Simulation summary

Compound, System, Theory, Remark, Adsorbate binding energy E_b (more negative = stronger binding) [eV]
AlMe2Cl adsorbed on amorphous SiO2 with 4.1 Si-CH3 per nm², "intact molecule, surface coverage 0.69 nm^-2", rev-vdW-DF2//r2SCAN+rVV10, "not checked against measurements; one small patch, and a learned potential made the glass; counts from the monomer, though the vapour can be largely dimers", -0.87